Computed values

- gas-phase DEA reaction CF3CHF + e⁻ → CF3CH + F⁻, parent molecule: 1,2,2,2-tetrafluoroethyl radical: ωB97M-V//ωB97X-D3(BJ) (remark: not checked against measurements) thermochemical reaction threshold ΔE(0 K) 1.88 eV
- H atom loss from gas-phase NbH5⁻ to give NbH4⁻: ωB97M-V//ωB97X-D3(BJ) (remark: not checked against measurements) ΔE of dissociation at 0 K 2.32 eV
- monoclinic ZrO2 (P21/c), N on O's site, charge 0, spin 1/2, on the O site with 3 Zr at a mean 2.09 Å, about C1 symmetry, nucleus: N with 3 Zr at 2.12 to 2.20 Å, part of the defect and with the most spin: PBEsol on HSE06 geometries (remark: this charge is never the stable one) isotropic part of the nitrogen-14 hyperfine tensor 12.3 MHz, axial part b of the ¹⁴N hyperfine interaction (A∥ = a_iso + 2b) 31.8 MHz, CQ(¹⁴N) 6.12 MHz, Voronoi spin population of the atom 0.755 electrons
- AlMe3 adsorbed on AlN(10-10), with one F on each top Al and one H on each top N, not dissociated, surface concentration 1.08E14 cm-2: ωB97M-V//r2SCAN+rVV10 (remark: not checked against measurements; counts from the monomer, though the vapour can be largely dimers) adsorption energy E_ads (negative = exothermic) -0.96 eV
- gas-phase dissociation AlCl2(OMe)⁺ → AlCl(OMe)⁺ + Cl: ωB97M-V//ωB97X-D3(BJ) (remark: not checked against measurements) ΔE of dissociation at 0 K 2.05 eV
- O vacancy near the monoclinic-HfO2(001)/amorphous-SiO2 interface, 3.4 Å into monoclinic HfO2 from interface 1, site bonded to 3 Hf: HISS (remark: one site in one model; a metastable level in HSE06; the defect moves or rebonds away from this site; a nearby site is lower; a lower state of another sort isn't counted; the same calculation in HSE06 missed its lab check) Et − EV (+2/+1, m-HfO2) 5.40 eV
- one Al atom on free-standing monolayer 1H-WS2 with O in place of one S of the upper face: HSE06+rVV10 on r2SCAN+rVV10 geometries (remark: the same calculation in r2SCAN+rVV10 missed its lab check) binding strength at the deepest site, measured from the isolated atom (positive if bound) 1.82 eV, transition-state energy for penetration relative to the free atom 2.98 eV, energy at the most stable site relative to an adatom on the pristine sheet -0.66 eV, transition-state energy for passing through the sheet, relative to an adatom on the pristine sheet 4.14 eV
- Pt2Te3 (platinum telluride) (#166), r2SCAN lattice parameters and atomic positions: LAK (remark: without dispersion, so weakly bound layers or chains may lie too far apart) specific Sharvin conductance, (0001) plane 0.128 ×10¹⁵ S/m², specific Sharvin conductance, (10-10) plane 0.282 ×10¹⁵ S/m², specific Sharvin conductance, (11-20) plane 0.278 ×10¹⁵ S/m², specific Sharvin conductance, (10-11) plane 0.283 ×10¹⁵ S/m²
- P substituting for Co at the coincidence interface of Si-terminated CoSi2(111) with Ti(0001), one solute atom per 0.86 nm², matched at 7:12 surface cells, rotated by 10.9°, Ti strained by -2.2% and -2.2%: GGA-PBEsol (remark: the same calculation in r2SCAN missed its lab check; an idealized interface, with no sites tried inside the Ti; the partner has distorted; the fracture surfaces are metastable; the interface was relaxed in a higher electronic state; the conductor would break within itself first) solute-induced change in the work of separation per solute atom in the Rice-Wang model, solute on the Ti side after fracture (negative = embrittling) -1.68 eV
- prereactive complex in the gas-phase abstraction reaction of IrCl3 with SiH3 forming IrCl2 and SiH3Cl, quartet electronic state: ωB97X-D3(BJ) scissile Ir–Cl bond distance 2.31 angstrom, iridium-chlorine bond order from Mayer analysis for the bond that the reaction breaks 0.86, r_Si–Cl (bond formed during the reaction) 3.24 angstrom, Si-Cl MBO (bond formed on reaction) 0.09
- amorphous Al2O3 film surface with an areal OH density of 7.2/nm², reaction FC6H4NH2 → C6H5FN* + H* (by N-H scission), simulation cell cross-section 1.11 nm²: ωB97M-V//r2SCAN+rVV10 (remark: r2SCAN+rVV10 missed its lab check on barriers; one patch of a glass that a learned potential made; the slab has a lower form) reaction barrier from the adsorbed state 1.37 eV, ETS relative to the separated reactants -0.17 eV
- CuCl* + Si* → Cu* + SiCl* on Cu(111): r2SCAN+rVV10//rev-vdW-DF2 (remark: this method puts whole depositions too far uphill) energy of reaction with all species adsorbed separately -0.09 eV
- Ti(N(CH3)2)2(CH3)Cl adsorbed on Al-terminated Al3Ti(110): optB88-vdW//rev-vdW-DF2 (remark: the same calculation in rev-vdW-DF2 missed its lab check) E_form (ref. Ti(s), CH4(g), NH3(g), HCl(g), H2(g)) -0.27 eV
- O interstitial defect in amorphous InGaZnO4, charge -1, with O bonded to Zn at 1.94 Å, Zn at 1.96 Å, Zn at 2.04 Å, Zn at 2.05 Å: r2SCAN meta-GGA (remark: a learned potential made the glass) q_Bader of that O -1.16 e
- amorphous In-Ga-Zn oxide (In:Ga:Zn = 5:1:6), O atom (bonded to 2 In and 1 Zn; 3.66 Å from the defect) at an O vacancy (charge +2; the missing O was bonded to 1 In, 1 Ga and 2 Zn; nearest metals Zn at 2.0 Å, Ga at 2.1 Å, In at 2.3 Å, Zn at 2.8 Å and Zn at 3.0 Å): r2SCAN meta-GGA (remark: such values missed their lab check; a learned potential made the glass) ¹⁷O quadrupolar coupling constant C_Q 5.21 MHz, quadrupole asymmetry parameter η 0.68
- neutral Ge atom interacting with a neutral Cs atom in vacuum, lowest electronic state found, classical scattering, repulsive part of the potential, vs. center-of-mass energy: scalar-relativistic PBE0 (remark: not checked against measurements) momentum-transfer cross section at 100 eV 5.13 Å², momentum-transfer cross section at 300 eV 3.12 Å², momentum-transfer cross section at 1000 eV 1.71 Å², momentum-transfer cross section at 3000 eV 0.896 Å²
- the aqueous cleavage of the Si-N bond of Si(NHSiH3)2(NH2)-NHSiH3 (a cluster model of silicon nitride) by OH⁻, 3 further explicit waters, etchant at 1 mol/L, associative path: ωB97M-V/SMD//B3LYP-D4 (remark: this method missed its lab check) electronic energy of the post-reactive complex measured from the reactants at infinite separation -95.0 kJ/mol
- tetragonal (P42/nmc) ZrO2:Er with Er at a cation-site fraction of 18.8% and compensating V_O at an O-site fraction of 4.69%, zero stress, one Zr26Er6O61 special quasirandom structure (SQS): HSE06 hybrid DFT (remark: not checked against measurements; the tetragonal cell is distorted, and is tetragonal only on average; nearer to cubic than to tetragonal) direction-averaged optical permittivity 4.52
- gaseous BeS, name: beryllium monosulfide: B2GP-PLYP-D3(BJ)//ωB97X-D3(BJ) (remark: not checked against measurements) ionization energy without geometry relaxation 9.18 eV, IP_ad 9.03 eV, vertical EA 2.22 eV, electron affinity (adiabatic) 2.31 eV, anion VDE 2.34 eV
- amorphous Si2N2O (1.7 NH2/nm², 3.4 OH/nm², 3.4 NH/nm²), reaction GeH4 → GeH3* + H* (with the H going to the surface's N or O, opening one of the surface's Si-N bonds), simulation cell cross-section 1.18 nm²: r2SCAN+rVV10 (remark: an unconfirmed saddle; one patch of a glass that a learned potential made; the slab has a lower form) Bader charge on the reacting Si atom in the transition state 3.15 e, Bader charge on the reacting N atom in the transition state -1.77 e, Bader charge on the reacting Ge atom in the transition state 0.53 e, Bader charge on the reacting H atom in the transition state 0.46 e
- bare C54-TiSi2(001), inhibitor layer of butanethiol (bound by BuSH → C4H9S* + H*), 1.57 nm² cell, 0.6 molecules per nm²: r2SCAN+rVV10 (remark: the slab has a lower form) workfunction 3.54 eV
- RuO4 on Cl-terminated Si0.5Ge0.5(100)-(2×1), with one Cl per dimer atom, not dissociated, surface concentration 0.82E14 cm-2: r2SCAN+rVV10 (remark: not checked against measurements; one random arrangement of the alloy; at best metastable, as a reacted form is lower in r2SCAN+rVV10; a bond of the surface opens) adsorption energy E_ads (negative = exothermic) -2.03 eV
- gas-phase reaction Al(iBu)3 + NH3 → Al(iBu)2(NH2) + isobutane: transition-state theory on ωB97M-V//PBE0-D3(BJ) (remark: not checked against measurements; the barrier from the reactants' complex may be much higher) log10 of the pseudo-first-order rate constant in s⁻¹ at 100 Pa of co-reactant and 200 °C 0.0, log10 of the pseudo-first-order rate constant in s⁻¹ at 100 Pa of co-reactant and 300 °C 0.5, log10 of the pseudo-first-order rate constant in s⁻¹ at 100 Pa of co-reactant and 400 °C 0.8
- Br atom loss from gas-phase TaOBr2⁻ to give TaOBr⁻: ωB97M-V//ωB97X-D3(BJ) (remark: not checked against measurements; includes a large, rough spin-orbit shift) ΔE of dissociation at 0 K 4.56 eV
- hydroxylated monoclinic HfO2(-111), with 2.3 terminal OH and 2.3 bridging OH per nm², after replacing 1.5 OH per nm² by Br, reaction OH(surface) + 1/2 Br2(g) → Br(surface) + 1/2 O2(g) + 1/2 H2(g), 1.31 nm² cell: rev-vdW-DF2//r2SCAN+rVV10 (remark: not checked against measurements) ΔEr averaged over coverage from 0 to this value 1.44 eV
- threefold-coordinated As with a dangling bond (bonded to three Ga) near the HfO2/GaAs(110) interface, 1.2 Å into the GaAs from interface 2, the lower (110) face of GaAs against HfO2, total charge 0, reaction: As• + H2 → As-H + H: r2SCAN meta-GGA (remark: one path at one site in one model; the released atom ends up bonded, not free; not checked against measurements) energy of the reaction-path starting point relative to the neutral dangling bond and H2 at infinite separation 0.39 eV, ETS relative to neutral DB + H2(g) 1.13 eV, ΔEFS vs. DB⁰ + H2(g) 0.35 eV, reaction energy from isolated reactants to isolated products 1.67 eV
- clean InP(001)-2×4 with mixed dimers, reaction Ga(CH3)3(g) → Ga(CH3)2* + CH3* (dissociative adsorption; Ga(CH3)2 goes to the P atom and CH3 to the In atom) at the two atoms of one dimer (bare In and bare P), 2.77 nm² cell: RPBE//r2SCAN+rVV10 (remark: not checked against measurements) adsorption energy prior to reaction, negative for binding -0.09 eV, product energy referenced to the separated reactants -0.50 eV
- CH3NC(CH2)NCH2* dissociation to CH3NC(CH2)NCH* + H* at the (10-11) surface of ruthenium: r2SCAN+rVV10//rev-vdW-DF2 (remark: not checked against measurements) energy of reaction with all species adsorbed separately -0.44 eV
- amorphous phase of In-Ga-Zn-O with 1:3:6 cation stoichiometry, O atom (neighbours Zn at 1.86 Å (which has 4 O), Zn at 1.90 Å (5 O), Zn at 1.92 Å (4 O)), melt-quench model no. 1, without defects, 1 eV smearing, energy calibration from the experimental ZnO peak position: r2SCAN with half a core hole (remark: not checked against measurements; a learned potential made the glass) oxygen K-edge photoabsorption cross section at peak 1 of 3 1.07 Mb, oxygen K-edge photoabsorption cross section at peak 2 of 3 0.87 Mb, peak absorption cross section σ_peak at the oxygen K edge (3rd peak out of 3) 0.60 Mb
- NH3* on N/Ti-terminated TiN(100): detailed balance with unit sticking on r2SCAN+rVV10//rev-vdW-DF2 (remark: the same calculation in rev-vdW-DF2 missed its lab check on binding energies) log10(kd/s⁻¹) for desorption at 200 °C 6.2, log10(kd/s⁻¹) for desorption at 300 °C 7.7, log10(kd/s⁻¹) for desorption at 400 °C 8.8
- zinc blende AlN with Mg on 25% of the cation sites and Zr on 25% of the cation sites, stress-free, one quasi-random Al24Mg12Zr12N48 cell: GGA-PBEsol (remark: not checked against measurements) energy difference from the wurtzite phase, E − E_wurtzite 96.4 meV per formula unit
- asymmetric 88° grain boundary (0 -1 1)/(2 3 -1) in δ-Ni2Si: r2SCAN meta-GGA (remark: not checked against measurements) grain boundary formation energy 0.63 J/m^2